BiSbSeTe2 (P21/m, No. 11), 2D form, thickness of 2 layers | r²SCAN+rVV10 | mh* (harmonic average over directions) 0.422 m_e
Sn2SiGeO8 (Pmmm, No. 47) | PBE | mh* (harmonic average over directions) 1.743 m_e